DFT results

amorphous SiO2 with 4.1 OH/nm², reaction O-H* + MoCp2H2 → O-MoH(C5H5)2* + H2 (MoCp2H2 = bis(cyclopentadienyl)dihydridomolybdenum) at a full inhibitor layer of (dimethylamino)trimethylsilane (bound by SiMe3(NMe2) + H* → SiC3H9* + C2H7N; 2.8 per nm²), less one molecule per cell,, 1.45 nm² periodic slab, gas held at 10 Pa
functional: transition-state theory on optB88-vdW//r2SCAN+rVV10
remark: not checked against measurements; a spectator ligand has slipped on or left its metal; one patch of a glass that a learned potential made; the slab has a lower form; with estimated vibrations
log10 of the net turnover frequency in s⁻¹ at 150 °C, neglecting competing reactions: -17.6
log10 of the net turnover frequency in s⁻¹ at 250 °C, neglecting competing reactions: -14.3
log10 of the net turnover frequency in s⁻¹ at 350 °C, neglecting competing reactions: -12.0